Calculated properties

According to HSEsol, a nearest-neighbor Y_Hf–Y_Hf pair in HfSiO4 (I41/amd) (most stable configuration of each charge state) (remark: the supercell may bias an open shell's anisotropy; not checked against measurements) has a strain derivative of the formation energy in charge state 0 under tensile biaxial strain in the (001) plane of -392 meV/%, a lowest slope of formation energy vs. tensile strain among defect orientations, uniaxial stress along [100], charge 0 of -229 meV/% and a maximum ∂E_form/∂ε over orientations, uniaxial tension along [100] with lateral relaxation, charge state 0 of -141 meV/%.
According to DD-r2SCAN, a nearest-neighbor Y_Zr–V_O pair in ordered Hf0.5Zr0.5O2 (Pc) (ordered alloy, lowest-energy configuration for each charge state) (remark: the supercell may bias an open shell's anisotropy; not checked against measurements) has a ∂E^f/∂ε_biax, (001) plane, tensile ε > 0, q = +2, EF = VBM of -52 meV/% and a formation energy strain slope, uniaxial tension ∥ [100], q = +2, EF − E_VBM = 0 of -11 meV/%.
According to HSE06 hybrid DFT, a nearest-neighbor La_Hf–H_i pair in baddeleyite-type HfO2 (most stable configuration of each charge state) (remark: the supercell may bias an open shell's anisotropy; not checked against measurements) has a ∂E^f/∂ε_biax, (001) plane, tensile ε > 0, q = +1, EF = VBM of -242 meV/% and a formation energy strain slope, uniaxial tension ∥ [100], q = +1, EF − E_VBM = 0 of -23 meV/%.
At the r2SCAN meta-GGA level, a nearest-neighbor F_O–Si_Y pair in cubic Y2O3 (Ia-3) (most stable configuration of each charge state) (remark: the supercell may bias an open shell's anisotropy; not checked against measurements) shows a biaxial strain coefficient of the defect formation energy ((001) plane, tensile positive), lowest value over all orientations, charge state -1, Fermi energy at the valence-band edge of -88 meV/%, a maximum dE_f/dε over defect orientations for biaxial tensile strain in the (001) plane, q = -1, EF at the VBM of -6 meV/%, a rate of change of the formation energy with uniaxial-stress tensile strain along [110], q = -1, Fermi energy at the valence band edge, lowest value over orientations of -71 meV/% and a maximum strain derivative of the defect formation energy over orientations, uniaxial tension along [110], charge state -1, Fermi level at the VBM of 50 meV/%.
According to r2SCAN meta-GGA, Ga on Si's site next to N on O's site in alpha-quartz SiO2 (P3221) (in its lowest form at each charge) (remark: the supercell may bias an open shell's anisotropy; depends on the cell's size; not checked against measurements) has a ∂E^f/∂ε_biax, (001) plane, tensile ε > 0, q = +1, EF = VBM of -64 meV/%, a rate of change of the formation energy with uniaxial-stress tensile strain along [100], q = +1, Fermi energy at the valence band edge, lowest value over orientations of -93 meV/% and a maximum strain derivative of the defect formation energy over orientations, uniaxial tension along [100], charge state +1, Fermi level at the VBM of 63 meV/%.
According to DD-r2SCAN, a nearest-neighbor Ga_Al–La_Al pair in sapphire (Al2O3) (most stable configuration of each charge state) (remark: the supercell may bias an open shell's anisotropy; not checked against measurements) has a ∂E^f/∂ε_biax, (001) plane, tensile ε > 0, q = +1, EF = VBM of -621 meV/%, a rate of change of the formation energy with uniaxial-stress tensile strain along [100], q = +1, Fermi energy at the valence band edge, lowest value over orientations of -262 meV/% and a maximum strain derivative of the defect formation energy over orientations, uniaxial tension along [100], charge state +1, Fermi level at the VBM of -186 meV/%.
At the DD-r2SCAN level, a nearest-neighbor Mg_Al–V_O pair in rhombohedral LaAlO3 (most stable configuration of each charge state) (remark: rough, as the host's stress is far from linear; the supercell may bias an open shell's anisotropy; not checked against measurements) shows a strain derivative of the formation energy in charge state 0 under tensile biaxial strain in the (001) plane of -99 meV/%, a lowest slope of formation energy vs. tensile strain among defect orientations, uniaxial stress along [100], charge 0 of -62 meV/% and a maximum ∂E_form/∂ε over orientations, uniaxial tension along [100] with lateral relaxation, charge state 0 of -2 meV/%.
At the HSE06 hybrid DFT level, a nearest-neighbor B_Si–Ti_Si pair in beta-Si3N4 (most stable configuration of each charge state) (remark: the supercell may bias an open shell's anisotropy; not checked against measurements) shows a strain derivative of the formation energy in charge state 0 under tensile biaxial strain in the (001) plane of -31 meV/%, a lowest slope of formation energy vs. tensile strain among defect orientations, uniaxial stress along [100], charge 0 of -60 meV/% and a maximum ∂E_form/∂ε over orientations, uniaxial tension along [100] with lateral relaxation, charge state 0 of 21 meV/%.